Computed values

Calculations on SrPdCuP2 (space group I-4m2, tetragonal) with r2SCAN yield a states at the Fermi level of 0.23 per eV per atom.